amorphous indium gallium oxide with an atomic In:Ga ratio of 2:1, O atom (bonded to 2 In and 1 Ga; 3.70 Å from the defect) at interstitial H (charge +1; as a hydroxyl; nearest metals In at 2.5 Å, Ga at 2.6 Å, In at 2.6 Å, Ga at 2.8 Å and In at 2.8 Å) by r²SCAN (remark: not checked against measurements; a learned potential made the glass; without the cell's charged background, about 0.2 eV higher per unit of positive charge; with the core hole its sign may differ) -> initial-state O 1s binding-energy shift (relative to its element's mean in the defect-free film) 0.06 eV, initial-state O 1s binding-energy shift (relative to the same atom without the defect) 0.32 eV
amorphous Ga-Zn oxide (Ga:Zn = 5:1), O atom (neighbours Ga at 1.82 Å (which has 4 O), Ga at 1.90 Å (4 O), Zn at 2.03 Å (4 O)), defect-free, quenched sample 4 by r²SCAN (remark: not checked against measurements; a learned potential made the glass) -> initial-state O 1s binding-energy shift (relative to its element's mean in the defect-free film) 0.04 eV
amorphous indium zinc oxide with an atomic In:Zn ratio of 1:1, O atom (neighbours Zn at 2.03 Å (which has 4 O), In at 2.18 Å (4 O), In at 2.42 Å (5 O), In at 2.42 Å (6 O); 2.07 Å from the defect) at an O vacancy (charge +2; the missing O was bonded to 1 In and 2 Zn; nearest metals Zn at 2.0 Å, Zn at 2.1 Å, In at 2.2 Å, Zn at 3.4 Å and Zn at 3.6 Å) by r²SCAN (remark: not checked against measurements; a learned potential made the glass; without the cell's charged background, about 0.2 eV higher per unit of positive charge; with the core hole its sign may differ) -> initial-state O 1s binding-energy shift (relative to its element's mean in the defect-free film) 0.56 eV, initial-state O 1s binding-energy shift (relative to the same atom without the defect) 0.91 eV
amorphous indium zinc oxide with an atomic In:Zn ratio of 1:2, O atom (bonded to 1 In and 3 Zn; 3.39 Å from the defect) at an O vacancy (charge 0; the missing O was bonded to 1 In and 3 Zn; nearest metals Zn at 1.7 Å, Zn at 1.8 Å, In at 2.2 Å, Zn at 2.7 Å and In at 3.0 Å) by r²SCAN (remark: not checked against measurements; a learned potential made the glass; it may ionize in a larger cell; includes a lasting rearrangement of the glass; with the core hole its sign may differ) -> initial-state O 1s binding-energy shift (relative to its element's mean in the defect-free film) 0.05 eV, initial-state O 1s binding-energy shift (relative to the same atom without the defect) 0.13 eV
amorphous oxide with a metal composition of In:Ga:Zn = 1:4:1, O atom (bonded to 1 In and 2 Ga; 3.28 Å from the defect) at an O vacancy (charge 0; the missing O was bonded to 2 Ga and 1 Zn; nearest metals Ga at 1.6 Å, Zn at 1.7 Å, Ga at 2.2 Å, Ga at 2.6 Å and In at 3.3 Å) by r²SCAN (remark: not checked against measurements; a learned potential made the glass; with the core hole its sign may differ) -> initial-state O 1s binding-energy shift (relative to its element's mean in the defect-free film) -0.14 eV, initial-state O 1s binding-energy shift (relative to the same atom without the defect) -0.08 eV
amorphous oxide with a metal composition of In:Ga:Zn = 3:1:1, O atom (bonded to 2 In and 1 Zn; 3.57 Å from the defect) at an O vacancy holding two H (charge +2; as one H on metal and a hydroxyl; the missing O was bonded to 2 In and 1 Ga; nearest metals Ga at 1.7 Å, In at 2.3 Å, In at 2.9 Å, In at 3.3 Å and Zn at 3.4 Å) by r²SCAN (remark: not checked against measurements; a learned potential made the glass; includes a lasting rearrangement of the glass; without the cell's charged background, about 0.2 eV higher per unit of positive charge; with the core hole its sign may differ) -> initial-state O 1s binding-energy shift (relative to its element's mean in the defect-free film) 0.07 eV, initial-state O 1s binding-energy shift (relative to the same atom without the defect) 0.21 eV
amorphous indium gallium oxide with an atomic In:Ga ratio of 1:5, O atom (bonded to 1 In and 2 Ga; 2.42 Å from the defect) at an O vacancy holding one H (charge -1; as H on metal; the missing O was bonded to 1 In and 2 Ga; nearest metals Ga at 1.7 Å, In at 1.9 Å, Ga at 2.1 Å, Ga at 3.1 Å and Ga at 3.6 Å) by r²SCAN (remark: not checked against measurements; a learned potential made the glass; metals trap two of the electrons, and in HSE06 such forms are almost never as stable as charge +1; without the cell's charged background, about 0.2 eV higher per unit of positive charge; with the core hole its sign may differ) -> initial-state O 1s binding-energy shift (relative to its element's mean in the defect-free film) -0.13 eV, initial-state O 1s binding-energy shift (relative to the same atom without the defect) -0.12 eV
amorphous oxide with a metal composition of In:Ga:Zn = 1:3:6, O atom (bonded to 1 Ga and 3 Zn; 3.19 Å from the defect) at an O vacancy holding one H (charge +1; as H on metal; the missing O was bonded to 1 In, 1 Ga and 2 Zn; nearest metals Zn at 1.9 Å, Zn at 2.0 Å, Ga at 2.4 Å, In at 2.4 Å and Zn at 2.9 Å) by r²SCAN (remark: not checked against measurements; a learned potential made the glass; without the cell's charged background, about 0.2 eV higher per unit of positive charge; with the core hole its sign may differ) -> initial-state O 1s binding-energy shift (relative to its element's mean in the defect-free film) 0.61 eV, initial-state O 1s binding-energy shift (relative to the same atom without the defect) 0.30 eV
amorphous gallium zinc oxide with an atomic Ga:Zn ratio of 1:2, O atom (bonded to 2 Ga and 1 Zn; 3.98 Å from the defect) at interstitial H (charge +1; as a hydroxyl; nearest metals Zn at 2.3 Å, Zn at 2.4 Å, Ga at 2.5 Å, Zn at 2.5 Å and Zn at 2.5 Å) by r²SCAN (remark: not checked against measurements; a learned potential made the glass; without the cell's charged background, about 0.2 eV higher per unit of positive charge; with the core hole its sign may differ) -> initial-state O 1s binding-energy shift (relative to its element's mean in the defect-free film) 0.64 eV, initial-state O 1s binding-energy shift (relative to the same atom without the defect) 0.11 eV
amorphous In-Ga oxide (In:Ga = 3:1), O atom (bonded to 4 In; 3.73 Å from the defect) at interstitial H (charge -1; as a hydroxyl; nearest metals Ga at 2.3 Å, In at 2.7 Å, In at 2.8 Å, In at 2.9 Å and In at 3.1 Å) by r²SCAN (remark: not checked against measurements; a learned potential made the glass; metals trap two of the electrons, and in HSE06 such forms are almost never as stable as charge +1; includes a lasting rearrangement of the glass; without the cell's charged background, about 0.2 eV higher per unit of positive charge; with the core hole its sign may differ) -> initial-state O 1s binding-energy shift (relative to its element's mean in the defect-free film) 0.08 eV, initial-state O 1s binding-energy shift (relative to the same atom without the defect) -0.01 eV
amorphous In-Zn oxide (In:Zn = 2:1), O atom (bonded to 3 In and 1 Zn; 3.72 Å from the defect) at interstitial H (charge +1; as a hydroxyl; nearest metals Zn at 2.4 Å, In at 2.5 Å, Zn at 2.5 Å, In at 2.9 Å and Zn at 3.1 Å) by r²SCAN (remark: not checked against measurements; a learned potential made the glass; without the cell's charged background, about 0.2 eV higher per unit of positive charge; with the core hole its sign may differ) -> initial-state O 1s binding-energy shift (relative to its element's mean in the defect-free film) 0.12 eV, initial-state O 1s binding-energy shift (relative to the same atom without the defect) 0.04 eV
amorphous oxide with a metal composition of In:Ga:Zn = 1:3:2, O atom (bonded to 1 In, 1 Ga and 2 Zn; 2.87 Å from the defect) at interstitial H (charge +1; as a hydroxyl; nearest metals Ga at 2.4 Å, Zn at 2.6 Å, In at 3.0 Å, Ga at 3.1 Å and Zn at 3.3 Å) by r²SCAN (remark: not checked against measurements; a learned potential made the glass; without the cell's charged background, about 0.2 eV higher per unit of positive charge; with the core hole its sign may differ) -> initial-state O 1s binding-energy shift (relative to its element's mean in the defect-free film) -0.34 eV, initial-state O 1s binding-energy shift (relative to the same atom without the defect) -0.10 eV